DFT results

DFT-r2SCAN predicts that triclinic Ba₂Ti₁₁O₂₄ (P1) has an elastic constant (C24) of -4.2 GPa, an elastic constant (C25) of -1.0 GPa, an elastic constant (C26) of 0.3 GPa, an elastic constant (C34) of 16.7 GPa, an elastic constant (C35) of 17.9 GPa and an elastic constant (C36) of 13.4 GPa. r²SCAN+U gives monoclinic AgFeP₂O₇ (P2₁/c) an elastic constant (C46) of -5.9 GPa. DFT-r2SCAN gives monoclinic Sr₄PtN (C2/c) an elastic constant (C44) of 13.3 GPa, an elastic constant (C55) of 28.3 GPa, an elastic constant (C66) of 13.6 GPa, an elastic constant (C15) of 3.6 GPa, an elastic constant (C25) of 4.1 GPa and an elastic constant (C35) of -3.4 GPa. DFT-r2SCAN predicts that rhombohedral Ca₃Pd₂Zn₇ (R3̄m) has an elastic constant (C11) of 101 GPa, an elastic constant (C12) of 49.6 GPa, an elastic constant (C13) of 47.2 GPa, an elastic constant (C33) of 126 GPa, an elastic constant (C44) of 26.5 GPa and an elastic constant (C14) of 2.0 GPa. DFT-r2SCAN predicts that orthorhombic Dy₃Pd₂Ga₉ (Immm) has an elastic constant (C11) of 175 GPa, an elastic constant (C12) of 78.3 GPa, an elastic constant (C13) of 58.9 GPa, an elastic constant (C22) of 109 GPa, an elastic constant (C23) of 85.5 GPa and an elastic constant (C33) of 172 GPa. DFT-r2SCAN predicts that CoRu5Al6 (Immm) has an elastic constant (C11) of 367 GPa, an elastic constant (C12) of 145 GPa, an elastic constant (C13) of 97.7 GPa, an elastic constant (C22) of 308 GPa, an elastic constant (C23) of 149 GPa and an elastic constant (C33) of 370 GPa. DFT-r2SCAN gives Sr2Au3P (Fmmm) an elastic constant (C44) of 21.1 GPa, an elastic constant (C55) of 24.1 GPa and an elastic constant (C66) of 23.9 GPa. DFT-r2SCAN gives monoclinic Pd₅Se (C2/m) an elastic constant (C11) of 248 GPa, an elastic constant (C12) of 109 GPa, an elastic constant (C13) of 121 GPa, an elastic constant (C22) of 227 GPa, an elastic constant (C23) of 139 GPa and an elastic constant (C33) of 204 GPa. r²SCAN+rVV10 gives triclinic BaBi₂F₁₂ (P1) an elastic constant (C24) of 3.0 GPa, an elastic constant (C25) of 4.0 GPa, an elastic constant (C26) of -6.8 GPa, an elastic constant (C34) of -2.0 GPa, an elastic constant (C35) of 1.4 GPa and an elastic constant (C36) of 0.7 GPa. r²SCAN+rVV10 predicts that triclinic (H₆IO₆)(HSO₄) (P1̄) has an elastic constant (C45) of -1.5 GPa, an elastic constant (C46) of -0.2 GPa and an elastic constant (C56) of -5.5 GPa. DFT-r2SCAN gives tetragonal Ba₂Cu₃InGe₄ (P4̄m2) an elastic constant (C11) of 109 GPa, an elastic constant (C12) of 40.4 GPa, an elastic constant (C13) of 50.4 GPa, an elastic constant (C33) of 96.4 GPa, an elastic constant (C44) of 51.6 GPa and an elastic constant (C66) of 35.1 GPa. DFT-r2SCAN gives orthorhombic ScZr₂Sn (Cmcm) an elastic constant (C44) of 43.8 GPa, an elastic constant (C55) of 63.7 GPa and an elastic constant (C66) of 45.8 GPa.